{"formula": "2×1-reconstructed silicon (100) surface with each dimer capped by one OH and one H, every OH at the same end along the row", "case": "reaction O-H* + AlCl3 → O-AlCl2* + HCl (first ligand exchange), cell area 1.18 nm²", "xc": "r²SCAN+rVV10", "remark": "this method missed its lab check on barriers", "barrier height ΔE‡ referenced to the adsorbed reactant state [eV]": 0.96, "energy of the transition state with respect to the infinitely separated reactants [eV]": -1.07, "backward activation energy from the adsorbed product complex [eV]": 0.56}
{"formula": "Si4O5N2 (amorphous)", "case": "reaction Si-O + NH3 → Si-NH2 + H-O of one molecule with one Si-O bond, for cleavage of one 1.67 Å bond chosen for its low transition- and final-state energies, with attack on Si bound to 3 O and 1 N, the leaving O bridging 2 Si at 91°", "xc": "rev-vdW-DF2 on r²SCAN+rVV10 geometries", "remark": "barely checked against measurements; a learned potential made the glass; other bonds change too; probably about 0.2 eV too low, to judge by coupled cluster on molecules; the highest of 2 saddles; the molecule is no longer intact at the start", "activation barrier ΔE‡ referenced to the molecule's most stable precursor state at the bond [eV]": 0.88}
{"formula": "a-HfO2 (6.7 OH/nm²)", "case": "reaction HfCp2Me2 → Hf(C5H5)2Me* + Me* (HfCp2Me2 = bis(cyclopentadienyl)dimethylhafnium), surface cell area 1.19 nm²", "xc": "r²SCAN+rVV10", "remark": "this method missed its lab check on barriers; a lower path may exist; one patch of a glass that a learned potential made", "transition-state energy relative to the adsorbed state [eV]": 1.28, "apparent activation energy relative to the separated reactants [eV]": 0.07}
{"formula": "α-cristobalite SiO2(101) slab terminated by 4.9 single Si–OH groups per nm² of surface", "case": "etch step (*O)3SiBr + HCl(g) → (*O)3SiCl + HBr(g) (HCl replacing Br), cell area 1.63 nm²", "xc": "rev-vdW-DF2//r²SCAN+rVV10", "remark": "r2SCAN+rVV10 missed its lab check on barriers", "ΔE‡ relative to the adsorbed reactants [eV]": 1.85, "ETS (relative to separated reactants) [eV]": 1.43, "backward barrier from the surface-bound products [eV]": 1.75}
{"formula": "AlN(0001) slab in which three of every four top aluminum atoms carry NH2 and the fourth carries NH3", "case": "reaction N-H* + MoO2Br2 → N-MoOBr2(OH)*, surface cell area 1.00 nm²", "xc": "ωB97M-V//r²SCAN+rVV10", "remark": "r2SCAN+rVV10 missed its lab check on barriers; a lower path may exist; a proton moves first, over the path's highest saddle; includes a surface proton's move; other bonds change too; the polar slab has an unscreened field", "transition-state energy relative to the adsorbed state [eV]": 0.19}
{"formula": "bilayer-stepped 4H-SiC(000-1):H surface", "case": "reaction AlCH3(g) + H* → AlH(CH3)* (insertion in a surface bond) at a surface Si atom at a step's edge, 2.62 nm² supercell", "xc": "ωB97M-V//r²SCAN+rVV10", "remark": "not checked against measurements", "forward reaction barrier from the adsorbed state [eV]": 1.51, "TS energy vs. separated reactants [eV]": 1.06, "ΔE‡_rev [eV]": 2.10}
{"formula": "otherwise bare Si(001)-2×1 with a single-atomic-layer Ge termination", "case": "reaction SiH2* → SiH* + H* (decomposition of an adsorbed fragment; the group's H moves to a surface Ge atom that is bonded to its site) bridging neighbouring atoms of two dimers in one row (Ge and Ge), 2.36 nm² supercell", "xc": "rev-vdW-DF2//r²SCAN+rVV10", "remark": "r2SCAN+rVV10 missed its lab check on barriers; the reference surface relaxed to a lower form", "activation energy Ea [eV]": 1.15, "ΔE‡_rev [eV]": 0.77}
{"formula": "α-Al2O3(0001), hydroxylated, 15.3 bridging OH groups/nm²", "case": "reaction O-H* + SiMe3(OEt) → O-SiMe3* + EtOH (first ligand exchange), 1.37 nm² supercell", "xc": "ωB97M-V//r²SCAN+rVV10", "remark": "r2SCAN+rVV10 missed its lab check on barriers", "forward reaction barrier from the adsorbed state [eV]": 1.73, "TS energy vs. separated reactants [eV]": 0.84, "reverse barrier from an intermediate [eV]": 0.16, "effective energy barrier including the desorption step (largest climb from any state to any later state) [eV]": 2.37}
{"formula": "bare Mo(110)", "case": "reaction Mo(CO)6 → Mo(CO)5* + CO* (dissociative adsorption), 1.12 nm² cell", "xc": "r²SCAN+rVV10", "remark": "this method missed its lab check on barriers; a higher saddle may lie on the way; the saddle covers only a later part of the step", "ΔE‡ (from the start of the path) [eV]": 0.03, "TS energy vs. separated reactants [eV]": -5.32, "ΔE‡_rev [eV]": 0.45}
{"formula": "a-TiO2 (4.1 OH/nm²)", "case": "reaction C5H13O3Si* + H2O → C5H14O3Si + OH* at a full inhibitor layer of trimethoxy(propyl)silane (bound by Si(nPr)(OMe)3 + H* → SiC5H13O2* + CH4O; 2.0 per nm²), surface cell area 1.46 nm²", "xc": "r²SCAN+rVV10", "remark": "this method missed its lab check on layers' densities and losses; one patch of a glass that a learned potential made; the reference surface relaxed to a lower form", "transition-state energy relative to the adsorbed state [eV]": 1.28, "apparent activation energy relative to the separated reactants [eV]": 0.37, "reaction energy before product desorption, relative to the separated reactants [eV]": 0.10, "overall reaction energy, separated reactants to separated products [eV]": 1.41, "gaseous product desorption energy [eV]": 1.31}
{"formula": "otherwise clean Ge (001)-2×1 surface with −1.5% in-plane lattice strain", "case": "reaction PH2* → PH* + H* (decomposition of an adsorbed fragment; the group's H moves to a surface Ge atom that is two bonds from its site, and its P atom bonds to a surface Ge atom that is two bonds from its site) at the two atoms of one dimer (Ge-PH2 and Ge-H), 2.48 nm² supercell", "xc": "HSE06-D3(BJ)//r²SCAN+rVV10", "remark": "r2SCAN+rVV10 missed its lab check on barriers; a state with two lone dangling bonds may have a lower, spin-polarized form; its electronic state is in doubt; the path was followed in a higher electronic state", "activation energy Ea [eV]": 1.71, "ΔE‡_rev [eV]": 1.11}
{"formula": "bare W(110)", "case": "reaction hexyne → C6H9* + H* (by C-H scission; hexyne = 3-hexyne), 1.13 nm² cell", "xc": "rev-vdW-DF2//r²SCAN+rVV10", "remark": "r2SCAN+rVV10 missed its lab check on barriers", "transition-state energy relative to the adsorbed state [eV]": 0.49, "apparent activation energy relative to the separated reactants [eV]": -3.99}
{"formula": "amorphous Si3N4 with 4.3×10¹⁴ cm⁻² NH2 and 4.3×10¹⁴ cm⁻² NH", "case": "reaction N-H* + HfI4 → N-HfI3* + HI, surface cell area 1.16 nm²", "xc": "r²SCAN+rVV10", "remark": "this method missed its lab check on barriers; includes a surface proton's move; its edge-sharing tetrahedra may be unusually reactive; one patch of a glass that a learned potential made; the slab has a lower form", "transition-state energy relative to the adsorbed state [eV]": 0.95}
{"formula": "Rh(111) bearing 4.0 terrace F per nm²", "case": "etch step *RhF2 + *F → RhF3(g) (the Rh is an adatom, and takes F from the terrace), 0.99 nm² supercell", "xc": "rev-vdW-DF2//r²SCAN+rVV10", "remark": "not checked against measurements; its electronic state is in doubt; r2SCAN+rVV10's magnetism here may be an artefact", "energy barrier [eV]": 0.40, "reverse barrier from an intermediate [eV]": 0.11}
{"formula": "clean Ru(0001) slab", "case": "etch step CF4(g) → CF3 (on 1 Ru) + F (on 3 Ru) (CF4 breaking its C-F bond), 1.01 nm² supercell", "xc": "RPBE//r²SCAN+rVV10", "remark": "not checked against measurements", "intrinsic barrier from the adsorbed state [eV]": 1.69, "ETS relative to the separated reactants [eV]": 1.88, "activation barrier in the reverse direction [eV]": 1.71, "largest cumulative energy rise between any state and a later one on the reaction pathway [eV]": 1.88}
{"formula": "a-Si:H with 10 at.% H (H12Si108 model)", "case": "reaction Si-H + H2 → Si-H + H2 of one molecule with one Si-H bond, reaction at the bond whose TS lies lowest of those examined", "xc": "r²SCAN on r²SCAN+rVV10 geometries", "remark": "barely checked against measurements; a learned potential made the glass; probably about 0.2 eV too low, to judge by coupled cluster on molecules; a higher saddle may lie on the way", "activation barrier ΔE‡ referenced to the molecule's most stable precursor state at the bond [eV]": 2.04}
{"formula": "α-AlF3(01-12) at its sixfold site", "case": "ligand transfer F* + AlCl(CH3)2 → CH3* + AlFCl(CH3), which hands CH3 to a top Al atom (originally bonded to 6 F), 1.92 nm² cell", "xc": "HSE06-D3(BJ)//r²SCAN+rVV10", "remark": "r2SCAN+rVV10 missed its lab check on barriers; a higher saddle may lie on the way; a lower path may exist; the barrier may be largely the molecule's release from another site; the saddle may be that of another motion", "intrinsic barrier from the adsorbed state [eV]": 1.49, "ETS relative to the separated reactants [eV]": -0.65, "backward barrier from the adsorbed product state [eV]": 1.95, "overall activation barrier including product desorption (maximum energy increase from any state to a subsequent one) [eV]": 2.73}
{"formula": "bare TiN(100)", "case": "reaction SiMe3(OMe) → C4H11OSi* + H* (by C-H scission, with the H going to the surface's N; SiMe3(OMe) = methoxytrimethylsilane), 1.16 nm² cell", "xc": "rev-vdW-DF2//r²SCAN+rVV10", "remark": "r2SCAN+rVV10 missed its lab check on barriers", "transition-state energy relative to the adsorbed state [eV]": 1.03, "apparent activation energy relative to the separated reactants [eV]": 0.19}
{"formula": "clean Ir(111) slab", "case": "etch step CHF3(g) → CHF2 (on 1 Ir) + F (on 1 Ir) (CHF3 breaking its C-F bond), 1.02 nm² supercell", "xc": "RPBE//r²SCAN+rVV10", "remark": "not checked against measurements; a structure isn't fully relaxed", "intrinsic barrier from the adsorbed state [eV]": 2.14, "ETS relative to the separated reactants [eV]": 2.33, "activation barrier in the reverse direction [eV]": 1.54, "largest cumulative energy rise between any state and a later one on the reaction pathway [eV]": 2.33}
{"formula": "clean Si–Co–Si-terminated CoSi2(111)", "case": "etch step CCl4(g) → CCl3 (near the surface, with no covalent bond to it) + Cl (on 1 Co and 1 Si) (CCl4 breaking its C-Cl bond), 1.10 nm² supercell", "xc": "RPBE//r²SCAN+rVV10", "remark": "not checked against measurements; the path was followed in a higher electronic state", "intrinsic barrier from the adsorbed state [eV]": 0.33, "ETS relative to the separated reactants [eV]": 0.57, "activation barrier in the reverse direction [eV]": 0.50, "largest cumulative energy rise between any state and a later one on the reaction pathway [eV]": 0.57}